Calculated properties

CdCu₂GeS₃Se (Cm), Cm site ordering, fraction of unlike pairs = 50% by r2SCAN meta-GGA -> volume 20.6 Å³/atom
Fe7Sn7F34 (C2/m) by MACE-MPA-0 (machine-learned potential) (remark: not the ground state) -> volume 15.3 Å³/atom